Ca5ZnO6 [P-6m2], +3% biaxial strain in the (0001) plane by PBE → hole mass (harmonic mean over directions) 3.229 m_e, energy relative to the unstrained cell 12.23 meV/atom, mean in-plane stress, positive in tension 3.954 GPa
monoclinic Na2CO3, +3% uniaxial strain parallel to [001] by mBJ (remark: doubtful) → hole mass (harmonic mean over directions) 4.029 m_e
KO3Br [R3m] by PBE → hole mass (harmonic mean over directions) 1.898 m_e
Cd4ZnHgTe6 [Pm, No. 6] by r2SCAN+D3(BJ) → hole mass (harmonic mean over directions) 0.178 m_e
In2SeS [Pmn21, No. 31] by PBE → hole mass (harmonic mean over directions) 0.624 m_e
Zn2SSe [P3m1, No. 156], (0001) biaxial strain, ε∥ = +1%, ε⊥ = 0 by PBE+D3(BJ) → hole mass (harmonic mean over directions) 0.340 m_e, energy relative to the unstrained cell 1.780 meV/atom, mean in-plane stress, positive in tension 1.313 GPa
GeSi5N8 [I-4] by GFN1-xTB (tight binding) (remark: doubtful) → hole mass (harmonic mean over directions) 2.569 m_e
alpha-Zn3P2 [P42/nmc], -2% uniaxial strain along [110] by PBE (remark: doubtful: the gap is so narrow that the bands may be inverted) → hole mass (harmonic mean over directions) 0.188 m_e